1. Cu₁₆Cd₇InCmSn₇Te₂₄S₈ [No. 1]: hybrid DFT (HSE06) computed energy band gap 0.79 eV
2. Sc4Hf2N5 [C2/m]: DFT (r2SCAN) atomic volume 12.6 Å^3/atom
3. Y3Zr3AuBi2 [P-62m]: DFT (r2SCAN) bulk elastic modulus 78 GPa
4. Na₃CuAl₄O₈ [No. 1]: derived from HSE06, and from the study of self-trapping (r²SCAN, with the carrier's self-interaction removed), with any spin-orbit correction computed bandgap with any SOC correction, minus the depth of the hole polaron level 1.23 eV
5. Zn₉Se₈Cl₂ [No. 115], (001) surface: r²SCAN+rVV10 semilocal ionization energy 6.60 eV, electron affinity Eea calculated with a semilocal XC functional 4.57 eV
6. RbMoS₂ [No. 11]: r²SCANh magnetic moment 0.00 μB per atom
7. NaCu3Zn2Sn2Se8 [P-4]: r²SCAN+rVV10 formation energy per atom -0.54 eV atom⁻¹
8. ordered CrBr₁.₅Cl₁.₅ [No. 146]: r²SCAN+U+rVV10 atomic volume 24.5 Å^3/atom